Calculated properties

When the dissociation step SiH(a) → H(a) + Si(a) on IrSi(011) (Si-terminated, b < a < c) is calculated with RPBE//rev-vdW-DF2 (remark: no saddle, as the path falls straight to the products), the Ea along the proposed path (from the adsorbed reactant) is 0.41 eV. When an N dangling bond (backed by two Si and one Ga) near the interface of Si3N4 on the polar faces of GaN (1.5 Å into the amorphous Si3N4 from interface 1, the Ga face, (0001), of GaN against Si3N4, total charge 0, reaction: N-H → bare N + H on a nearby anion) is calculated with r2SCAN + harmonic transition-state theory (remark: one path at one site in one model; only H's modes are counted; no tunnelling; not checked against measurements), the kH/kD for the forward reaction at 125 °C is 3.6, the kH/kD for the forward reaction at 400 °C is 2.2, the kinetic isotope effect on the reverse rate constant, kH/kD, at 125 °C is 3.5 and the kinetic isotope effect on the reverse rate constant, kH/kD, at 400 °C is 2.3. We ran r2SCAN + Landauer transport on the Σ7 (321)[-111] symmetric tilt grain boundary in fcc Cu (remark: this method missed its lab check) and found that its RA is 0.158 fΩ m², its electron reflection coefficient R (mean) is 15.3 % and its area-normalized Landauer conductance is 0.9693 ×10¹⁵ S/m². When SnS-structured monolayer GeSe (at -1% biaxial strain, uniform polarization reversal at fixed lattice, s is the path length over all atoms) is calculated with r2SCAN+rVV10 (remark: not checked against measurements; the gap closes away from the polar form, so it's sensitive to the k-mesh), the E(s = 0.17 Å) − E(s = 0) is 43.8 meV per 4-atom cell, the E(s = 0.36 Å) − E(s = 0) is 236.4 meV per 4-atom cell, the E(s = 0.57 Å) − E(s = 0) is 367.6 meV per 4-atom cell, the E(s = 0.85 Å) − E(s = 0) is 238.5 meV per 4-atom cell and the E(s = 1.05 Å) − E(s = 0) is 222.2 meV per 4-atom cell. When the gas-phase dissociation TiCl3(OMe) → TiCl2(OMe) + Cl is calculated with PBE0-D3(BJ)//ωB97X-D3(BJ) (remark: not checked against measurements), the bond dissociation energy (BDE) at 0 K is 3.95 eV. We ran LDA on cation-deficient wurtzite Al0.75Sc0.25N with 2.08% of cation sites vacant to compensate Si on 6.25% of cation sites ((0001)-oriented film at +2% biaxial strain, single Al32Sc12Si3N48 special quasirandom structure) (remark: the same calculation in HSE06 missed its lab check) and found that its calculated band gap Eg (counting any defect levels) is 2.61 eV. When an O atom (of a hydroxyl; neighbours Ga at 1.85 Å (which has 4 O), In at 2.40 Å (5 O), In at 2.46 Å (5 O); H at 1.009 Å; 1.01 Å from the defect) at interstitial H (charge -1; as a hydroxyl; nearest metals Ga at 2.4 Å, Zn at 2.5 Å, In at 2.5 Å, Zn at 3.0 Å and In at 3.0 Å) in a-InGaZnO4 (low density, 4.75 g/cc) is calculated with LAK on r2SCAN geometries (remark: such values missed their lab check; a learned potential made the glass; it may ionize in a larger cell; metals trap two of the electrons, and in HSE06 such forms are almost never as stable as charge +1), the ¹⁷O quadrupolar coupling constant C_Q is 5.29 MHz and the EFG asymmetry parameter η is 0.76. When polar orthorhombic (Pca2_1) Hf0.5Zr0.5O2, Al on 6.25% of cation sites, Sc on 6.25% of cation sites, compensating O vacancies on 3.12% of O sites (σ = 0, single SQS configuration, Hf14Zr14Al2Sc2O62) is calculated with HSE06 (remark: not checked against measurements; a more distorted form of the stress-free polar phase is lower; uncertain, as one strain is very soft), the bulk modulus K (VRH) is 193 GPa and the G_VRH is 75 GPa.